a-SiO₂ (4.1 OH/nm²), band of the O-H stretch of hydrogen-bonded OH bonded to Si (the highest in wavenumber of 3 such; one mode per cell) at the reacting site before the step O-H* + O-SiMe2(NMe2)* → (O)2SiMe2* + HNMe2 (earlier: SiMe2(NMe2)2 binds at O-H and loses NMe2 as HNMe2), 1.5 nm² cell | r2SCAN+rVV10 (remark: such values missed their lab check in r2SCAN+rVV10; one small patch, and a learned potential made the glass; rough for a hydrogen-bonded group) | ν_anh (Morse estimate): 3467 cm-1
β-Si₃N₄(0001) covered with NH₂ (6.0 nm⁻²) and NH (6.0 nm⁻²), band of the antisymmetric N-H stretch of weakly hydrogen-bonded NH2 bonded to Si (one mode per cell) at the reacting site before the step N-H* + SiH2I2 → N-SiH2I* + HI, 1.5 nm² cell | r2SCAN+rVV10 (remark: such values missed their lab check in r2SCAN+rVV10; rough for a hydrogen-bonded group) | ν_anh (Morse estimate): 3442 cm-1
(NH₂ + H)/Si(100)-(2×1) with one pair on every dimer and all pairs oriented alike along the row, band of the antisymmetric N-H stretch of weakly hydrogen-bonded NH2 bonded to Si (one mode per cell) at the reacting site after the step N-H* + MoO2Cl2 → N-MoO2Cl* + HCl, 1.2 nm² cell | r2SCAN+rVV10 (remark: the product may have lower forms; rough for a hydrogen-bonded group) | ν_anh (Morse estimate): 3450 cm-1
surface-hydroxylated α-Al₂O₃(0001) with bridge-bonded OH at an areal density of 15.3 nm⁻², band of the O-H stretch of weakly hydrogen-bonded OH bonded to two Al (mixed with the O-H stretch of hydrogen-bonded OH bonded to two Al; one mode per cell) at the reacting site after the step O-H* + SiMe3Cl → O-SiMe3* + HCl, 1.4 nm² cell | r2SCAN+rVV10 (remark: such values missed their lab check in r2SCAN+rVV10; the product may have lower forms; rough for a hydrogen-bonded group) | ν_anh (Morse estimate): 3655 cm-1
(101̄0) face of AlN whose topmost Al atoms each carry one NH₂ and whose topmost N atoms each carry one H, band of the antisymmetric N-H stretch of weakly hydrogen-bonded NH2 bonded to Al (6 modes per cell) at the reacting site before the step N-H* + MoO2Cl2 → N-MoO2Cl* + HCl, 0.9 nm² cell | r2SCAN+rVV10 (remark: rough for a hydrogen-bonded group) | ν_anh (Morse estimate): 3395 cm-1
hydroxylated (010) face of β-phase Ga₂O₃ with singly coordinated OH at 5.8 nm⁻² and bridging OH at 5.8 nm⁻², band of the O-H stretch of hydrogen-bonded OH bonded to two Ga (the highest in wavenumber of 4 such; 2 modes per cell), 1.4 nm² cell | r2SCAN+rVV10 (remark: such values missed their lab check in r2SCAN+rVV10; noisy force constants; rough for a hydrogen-bonded group) | ν_anh (Morse estimate): 3296 cm-1
hydroxylated (1̄11) surface of monoclinic HfO₂ with 2.3 terminal OH/nm² and 2.3 bridging OH/nm², band of the O-H stretch of weakly hydrogen-bonded OH bonded to Hf (the lower in wavenumber of 2 such; one mode per cell) at the reacting site after the step O-H* + HfI4 → O-HfI3* + HI, 1.3 nm² cell | r2SCAN+rVV10 (remark: such values missed their lab check in r2SCAN+rVV10; the product may have lower forms; rough for a hydrogen-bonded group) | ν_anh (Morse estimate): 3481 cm-1
hydroxylated rutile SnO2(110), with 4.7 terminal OH and 4.7 bridging OH per nm², band of the O-H stretch of weakly hydrogen-bonded OH bonded to Sn (6 modes per cell), 1.3 nm² cell | r2SCAN+rVV10 (remark: such values missed their lab check in r2SCAN+rVV10; rough for a hydrogen-bonded group) | ν_anh (Morse estimate): 3509 cm-1
OH/H₂O-terminated GaN(0001) (3:1 ratio, all surface Ga atoms capped), band of the O-H stretch of hydrogen-bonded OH2 bonded to Ga (the 4th highest in wavenumber of 5 such; 2 modes per cell), 1.0 nm² cell | r2SCAN+rVV10 (remark: the slab has an unscreened polarization field; rough for a hydrogen-bonded group) | ν_anh (Morse estimate): 2435 cm-1
hydroxylated MgO(111), with 13.1 bridging OH per nm², band of the O-H stretch of weakly hydrogen-bonded OH bonded to three Mg (3 modes per cell) at the reacting site after the step O-H* + SiMe3(NMe2) → O-SiMe3* + HNMe2, 0.9 nm² cell | r2SCAN+rVV10 (remark: such values missed their lab check in r2SCAN+rVV10; the product may have lower forms; rough for a hydrogen-bonded group) | ν_anh (Morse estimate): 3752 cm-1